{"formula": "Ba3As14", "sg": "P21/c", "case": "P on As's site, site 4e at 0.34 0.72 0.72, in the growth that favours it most", "xc": "r2SCAN+rVV10 with HSE06 band edges", "remark": "further charges may be stable", "formation energy (E_F = E_g/2) [eV]": 0.05}
{"formula": "Cu2Al2Te3S", "sg": "C2", "case": "Al vacancy, in the growth that favours it most", "xc": "r2SCAN+rVV10 with HSE06 band edges", "remark": "further charges may be stable", "formation energy (E_F = E_g/2) [eV]": 1.63}
{"formula": "InS", "sg": "Pnnm", "case": "Se substituting for S, in the growth that favours it most", "xc": "r2SCAN with HSE06 band edges", "formation energy (E_F = E_g/2) [eV]": 0.15}
{"formula": "Sr4Nb2O9", "sg": "P63/m", "case": "O vacancy, site 12i at 0.08 0.35 0.6, in the growth that favours it most", "xc": "r2SCAN with HSE06 band edges", "remark": "further charges may be stable", "formation energy (E_F = E_g/2) [eV]": -0.31}
{"formula": "TiO2-II", "case": "Sm substituting for Ti, in the growth that favours it most", "xc": "r2SCAN with HSE06 band edges", "formation energy (E_F = E_g/2) [eV]": 1.99}
{"formula": "CuBSeS", "sg": "Cc", "case": "Se vacancy, in the growth that favours it most", "xc": "r2SCAN with HSE06 band edges", "formation energy (E_F = E_g/2) [eV]": 2.36}
{"formula": "Sr3TeS2", "sg": "Immm", "case": "S interstitial, in the growth that favours it most", "xc": "r2SCAN+rVV10 with HSE06 band edges", "formation energy (E_F = E_g/2) [eV]": 1.67}
{"formula": "ZnP2S6", "sg": "C2/c", "case": "Dy on Zn's site, in the growth that favours it most", "xc": "r2SCAN with HSE06 band edges", "formation energy (E_F = E_g/2) [eV]": 1.78}
{"formula": "2H-MoS2", "sg": "P63/mmc", "case": "Cu substituting for Mo, in the growth that favours it most", "xc": "r2SCAN+rVV10 with HSE06 band edges", "formation energy (E_F = E_g/2) [eV]": 3.53}
{"formula": "Ti2Pt2SnSi", "sg": "Pm", "case": "Ge on Si's site, site 1b at 0.62 0.5 0.37, in the growth that favours it most", "xc": "r2SCAN with HSE06 band edges", "remark": "Its formation energy is below zero at every Fermi level, so either the crystal takes up this defect in bulk, or a competing phase that would limit it isn't listed", "formation energy (E_F = E_g/2) [eV]": -0.12}
{"formula": "ordered Hg0.4Cd0.4Zn0.2Te", "sg": "I-4m2", "case": "Te vacancy, site 2c at 0 0.5 0.25, in the growth that favours it most", "xc": "r2SCAN+rVV10 with HSE06 band edges", "remark": "further charges may be stable", "formation energy (E_F = E_g/2) [eV]": 1.18}
{"formula": "ZnInGaO4", "sg": "R3m", "case": "Mg substituting for Ga, in the growth that favours it most", "xc": "r2SCAN with HSE06 band edges", "remark": "further charges may be stable", "formation energy (E_F = E_g/2) [eV]": 0.72}